Computed values

| crystal | symmetry | system | method | remark | result |
|---|---|---|---|---|---|
| Hg$_{3}$ZnSe$_{2}$Te$_{2}$ | R3m | - | Stillinger-Weber (force field) | - | C44 15.51 GPa; Poisson's ratio (Hill) 0.341; polycrystalline longitudinal sound velocity 3.068 km/s; speed of sound (shear waves, polycrystal) 1.507 km/s; elastic Debye temperature θ$_{D}$ 163.1 K |
| MgCd$_{2}$Zn$_{3}$S$_{6}$ | P3m1 | -1% biaxial strain in the (11-20) plane | GW (G0W0 from PBE) | - | calculated E$_{gap}$ 2.5 eV |
| Pb2ZnReO6 | I4/m | - | WC | doubtful: it includes the strain energy of another functional's geometry | ΔE$_{f}$ -1.5 eV per atom |
| C$_{4}$H$_{9}$P$_{7}$ | P2$_{1}$/m | - | SevenNet-0 (machine-learned potential) | doubtful: it includes the strain energy of another functional's geometry | ΔE$_{f}$ 0.1 eV per atom |